Relaxed structures from a DFT study of atomic O adsorbed on Al/Ir-terminated IrAl(110) precovered with 11.7 Al per nm²

They can include metastable forms and reference structures, such as a clean host or a free molecule. Learned potentials proposed many of the starting structures, and made any amorphous part.

A slab (Al44Ir32O), relaxed in rev-vdW-DF2 with the first 32 atoms held:
77
Lattice="10.4141 0 0 -3.4714 9.8185 0 0 0 22.5" pbc="T T F"
Ir 0.868 1.227 6
Al 3.471 1.227 6
Ir 6.075 1.227 6
Al 8.678 1.227 6
Al 0 3.682 6
Ir 2.603 3.682 6
Al 5.207 3.682 6
Ir 7.81 3.682 6
Ir -0.868 6.136 6
Al 1.736 6.136 6
Ir 4.339 6.136 6
Al 6.943 6.136 6
Al -1.736 8.591 6
Ir 0.868 8.591 6
Al 3.471 8.591 6
Ir 6.075 8.591 6
Al 0 0 8.126
Ir 2.603 0 8.126
Al 5.207 0 8.126
Ir 7.81 0 8.126
Ir -0.868 2.455 8.126
Al 1.736 2.455 8.126
Ir 4.339 2.455 8.126
Al 6.943 2.455 8.126
Al -1.736 4.909 8.126
Ir 0.868 4.909 8.126
Al 3.471 4.909 8.126
Ir 6.075 4.909 8.126
Ir -2.603 7.364 8.126
Al 0 7.364 8.126
Ir 2.603 7.364 8.126
Al 5.207 7.364 8.126
Ir 0.87 1.23 10.235
Al 3.468 1.225 10.248
Ir 6.077 1.226 10.244
Al -0.001 3.678 10.248
Ir 2.603 3.681 10.234
Al 5.207 3.686 10.241
Ir -0.869 6.138 10.244
Al 1.74 6.138 10.241
Ir 6.067 8.58 10.235
Al 8.669 1.227 10.258
Ir 7.82 3.68 10.255
Ir 4.343 6.141 10.259
Al 6.948 6.136 10.26
Al -1.733 8.583 10.258
Ir 0.863 8.599 10.255
Al 3.469 8.597 10.26
Ir 4.326 2.463 12.343
Ir 0.881 4.899 12.343
Al 6.932 9.803 12.283
Ir 2.595 0.012 12.438
Al 5.205 0.01 12.447
Ir 7.797 0.012 12.408
Ir -0.853 2.45 12.438
Al 6.953 2.46 12.428
Al -1.726 4.91 12.447
Al 3.476 4.915 12.447
Ir 6.077 4.901 12.402
Ir -2.587 7.355 12.408
Al 0.002 7.375 12.428
Ir 2.595 7.363 12.402
Al 1.736 2.455 12.457
Al 5.209 7.367 12.475
Al 9.022 1.069 14.504
Al 3.563 1.181 14.514
Al 5.231 3.662 14.501
Al -0.073 3.753 14.514
Al 6.944 5.964 14.534
Al 1.709 6.152 14.501
Al 3.307 8.535 14.535
Al -1.999 8.861 14.503
Al 6.301 1.245 15.106
Al 2.595 3.668 15.131
Al -0.927 6.356 15.107
O 6.788 9.598 15.185
Al 5.723 8.095 15.33

A slab (Al44Ir32O), relaxed in rev-vdW-DF2 with the first 32 atoms held:
77
Lattice="10.4141 0 0 -3.4714 9.8185 0 0 0 22.5" pbc="T T F"
Ir 0.868 1.227 6
Al 3.471 1.227 6
Ir 6.075 1.227 6
Al 8.678 1.227 6
Al 0 3.682 6
Ir 2.603 3.682 6
Al 5.207 3.682 6
Ir 7.81 3.682 6
Ir -0.868 6.136 6
Al 1.736 6.136 6
Ir 4.339 6.136 6
Al 6.943 6.136 6
Al -1.736 8.591 6
Ir 0.868 8.591 6
Al 3.471 8.591 6
Ir 6.075 8.591 6
Al 0 0 8.126
Ir 2.603 0 8.126
Al 5.207 0 8.126
Ir 7.81 0 8.126
Ir -0.868 2.455 8.126
Al 1.736 2.455 8.126
Ir 4.339 2.455 8.126
Al 6.943 2.455 8.126
Al -1.736 4.909 8.126
Ir 0.868 4.909 8.126
Al 3.471 4.909 8.126
Ir 6.075 4.909 8.126
Ir -2.603 7.364 8.126
Al 0 7.364 8.126
Ir 2.603 7.364 8.126
Al 5.207 7.364 8.126
Ir 6.074 1.229 10.244
Al 8.683 1.229 10.242
Ir 2.595 3.671 10.234
Ir -0.866 6.135 10.245
Ir 4.341 6.14 10.234
Al 6.94 6.135 10.249
Al -1.736 8.595 10.242
Al 3.471 8.587 10.247
Ir 6.075 8.59 10.234
Ir 0.871 1.232 10.258
Al 3.477 1.228 10.261
Al -0.002 3.686 10.26
Al 5.21 3.674 10.257
Ir 7.806 3.69 10.255
Al 1.727 6.137 10.258
Ir 0.877 8.589 10.255
Al 3.461 4.894 12.282
Ir 7.799 7.372 12.346
Ir 4.352 9.808 12.342
Al 0.004 0.006 12.447
Al 5.217 0.003 12.447
Ir 4.356 2.448 12.407
Al 6.943 2.466 12.428
Ir 9.537 2.454 12.403
Al -1.74 4.918 12.449
Ir 0.854 4.92 12.408
Ir 6.064 4.922 12.436
Al 0.011 7.37 12.426
Ir 2.619 7.36 12.438
Ir -0.865 9.81 12.402
Al 1.738 2.457 12.475
Al 5.208 7.364 12.457
Al 3.471 1.059 14.534
Al 8.643 1.244 14.5
Al -0.17 3.627 14.538
Al 4.941 3.956 14.506
Al 2.074 5.98 14.498
Al 7.027 6.086 14.516
Al -1.715 8.576 14.504
Al 3.396 8.67 14.512
Al 6.012 1.459 15.111
Al -0.65 6.156 15.109
Al 6.064 8.576 15.124
O 3.311 4.694 15.184
Al 2.248 3.191 15.33

A slab (Al44Ir32O), relaxed in rev-vdW-DF2 with the first 32 atoms held:
77
Lattice="10.4141 0 0 -3.4714 9.8185 0 0 0 22.5" pbc="T T F"
Ir 0.868 1.227 6
Al 3.471 1.227 6
Ir 6.075 1.227 6
Al 8.678 1.227 6
Al 0 3.682 6
Ir 2.603 3.682 6
Al 5.207 3.682 6
Ir 7.81 3.682 6
Ir -0.868 6.136 6
Al 1.736 6.136 6
Ir 4.339 6.136 6
Al 6.943 6.136 6
Al -1.736 8.591 6
Ir 0.868 8.591 6
Al 3.471 8.591 6
Ir 6.075 8.591 6
Al 0 0 8.126
Ir 2.603 0 8.126
Al 5.207 0 8.126
Ir 7.81 0 8.126
Ir -0.868 2.455 8.126
Al 1.736 2.455 8.126
Ir 4.339 2.455 8.126
Al 6.943 2.455 8.126
Al -1.736 4.909 8.126
Ir 0.868 4.909 8.126
Al 3.471 4.909 8.126
Ir 6.075 4.909 8.126
Ir -2.603 7.364 8.126
Al 0 7.364 8.126
Ir 2.603 7.364 8.126
Al 5.207 7.364 8.126
Ir 0.864 1.226 10.246
Al 3.463 1.217 10.22
Ir 6.079 1.225 10.216
Al 8.678 1.224 10.241
Ir 2.595 3.688 10.218
Al 5.214 3.693 10.22
Ir 7.81 3.685 10.246
Ir 4.339 6.141 10.246
Ir 0.865 8.59 10.246
Al 3.474 8.593 10.241
Al 0 3.688 10.258
Ir -0.874 6.141 10.274
Al 1.729 6.134 10.257
Al 6.949 6.142 10.293
Al -1.739 8.583 10.293
Ir 6.087 8.583 10.272
Ir 4.345 2.45 12.285
Al 5.227 0.001 12.415
Ir 7.789 0.015 12.357
Ir 2.622 0.054 12.415
Al 6.948 2.436 12.415
Ir 9.545 2.433 12.389
Al 1.738 2.49 12.403
Ir 0.868 4.909 12.403
Al 3.439 4.895 12.403
Ir 6.03 4.874 12.415
Al 8.641 4.875 12.435
Al 5.225 7.336 12.442
Al 0.02 7.411 12.435
Ir 2.623 7.372 12.389
Al -3.439 9.811 12.442
Ir -2.585 7.351 12.502
Al 8.876 1.109 14.495
Al 3.652 1.299 14.484
Al 5.2 3.488 14.485
Al -0.24 3.627 14.523
Al 1.708 6.381 14.523
Al 3.649 8.445 14.495
Al 6.763 5.77 14.634
Al -1.45 8.883 14.634
Al -1.028 6.249 14.863
Al 6.378 8.377 14.949
Al 6.328 1.048 15.107
O 3.595 2.981 15.401
Al 2.123 4.022 15.45
